First-principles data

When Al replacing Ge (Al_Ge) (site 4 of 7) in Ge7Si3 (space group #8) (1 in 21) is calculated with DFT-PBE, the a-axis lattice constant is 6.951 Å, the unit-cell edge length b is 4.015 Å, the c-axis length is 16.54 Å, the mean dopant–neighbour distance over the 4 closest atoms is 2.462 Å and the atomic volume change ΔΩ/Ω0 is 0.255 %.
When As replacing S (As_S) in MoSTe (space group #160) (8.33% As) is calculated with r2SCAN+D3(BJ), the a-axis lattice constant is 3.368 Å, the c-axis length is 19.22 Å, the mean dopant–neighbour distance over the 3 closest atoms is 2.536 Å and the atomic volume change ΔΩ/Ω0 is -0.486 %.
When Zn replacing In (Zn_In) (site 1 of 3) in Au2In3Sb (space group #160) (1 in 12) is calculated with DFT-PBEsol, the a-axis lattice constant is 4.611 Å, the c-axis length is 23.04 Å, the mean dopant–neighbour distance over the 10 closest atoms is 3.059 Å and the atomic volume change ΔΩ/Ω0 is -1.491 %.
When Sc2InAlN4 (space group #12) is calculated with DFT-PBE, the a-axis lattice constant is 10.34 Å, the unit-cell edge length b is 3.177 Å, the c-axis length is 5.521 Å, the crystallographic density Dx is 5.361 g/cm3, the mean nearest-neighbour distance is 2.175 Å and the ∠(a, c) of the conventional cell is 100.6 degrees.
We ran DFT-PBE on copper(II) oxide (space group #131) and found that its a-axis lattice constant is 2.949 Å and its c-axis length is 5.150 Å.
We ran DFT-PBE on Ba3CaH8 (space group Pm-3m) and found that its a-axis lattice constant is 6.118 Å.
We ran DFT-PBE on CdZn2S2Se (space group Cm) and found that its a-axis lattice constant is 15.00 Å, its unit-cell edge length b is 4.008 Å, its c-axis length is 9.623 Å and its ∠(a, c) of the conventional cell is 105.9 degrees.
When Mg substituting for Al in Sc3Al2N5 (space group R-3m) (25% Mg) is calculated with DFT-PBE, the a-axis lattice constant is 3.104 Å, the c-axis length is 37.95 Å, the mean dopant–neighbour distance over the 6 closest atoms is 2.252 Å and the atomic volume change ΔΩ/Ω0 is 2.340 %.
We ran DFT-r2SCAN on YSc2InN4 (space group #139) and found that its a-axis lattice constant is 4.673 Å, its c-axis length is 9.267 Å, its crystallographic density Dx is 5.737 g/cm3, its mean nearest-neighbour distance is 2.314 Å and its shortest interatomic distance is 2.307 Å.
When Bi replacing Te (Bi_Te) in Ge4S2SeTe (space group #6) (1 in 4) is calculated with r2SCAN+rVV10, the a-axis lattice constant is 4.504 Å, the unit-cell edge length b is 3.782 Å, the c-axis length is 11.15 Å, the mean dopant–neighbour distance over the 3 closest atoms is 2.790 Å and the atomic volume change ΔΩ/Ω0 is 0.296 %.
We ran DFT-PBEsol on GaAlO3 (space group #155) and found that its a-axis lattice constant is 4.894 Å, its c-axis length is 13.23 Å, its crystallographic density Dx is 5.254 g/cm3, its mean nearest-neighbour distance is 1.897 Å and its mean bond length at the Al site for 6-fold coordination is 1.927 Å.
When C replacing N (C_N) (next to 3 B) in SbBN2 (space group #164) (1 in 16) is calculated with rev-vdW-DF2, the a-axis lattice constant is 2.876 Å, the c-axis length is 15.60 Å, the mean dopant–neighbour distance over the 3 closest atoms is 1.705 Å and the atomic volume change ΔΩ/Ω0 is -0.691 %.